| Formula | Symmetry | System | Functional | Result |
|---|---|---|---|---|
| EuCu₄P₃ | P4/mmm | - | DFT (PBEsol) | elastic constant C13 92.66 GPa; elastic constant C33 186.5 GPa; elastic constant C44 72.11 GPa; largest spin moment on one atom 6.657 μB; Poisson's ratio (Hill average) 0.287; longitudinal speed of sound in a polycrystal 5.298 km/s |
| Ba₆SiGeO₂ | I4̄2m | +3% strain along [110], no Poisson relaxation | r2SCAN meta-GGA | energy relative to the unstrained cell 5.136 meV/atom; uniaxial stress, positive in tension 1.893 GPa |